{"compound": "Mn3CrSe6", "space_group": "R-3", "system": "(11-26) surface", "method": "r²SCAN", "surface energy γ [J m⁻²]": 0.38}
{"compound": "Rh2TaGa", "space_group": "Fm-3m", "system": "(331) surface", "method": "r²SCAN", "surface energy γ [J m⁻²]": 1.67}